DFT results

| formula | space group | system | functional | classical energy barrier to non-radiative capture at the defect [eV] | E_f(defect) at EF = (EV + EC)/2 for the most favorable chemical potentials [eV] | peak emission energy Eem [eV] |
|---|---|---|---|---|---|---|
| trigonal ThSnI6 | P-31c, trigonal | point defect In_Sn | the study of a defect (r2SCAN+rVV10, against HSE06's band edges, with one trapped carrier's self-interaction removed) | 0.42 | 0.11 | 0.89 |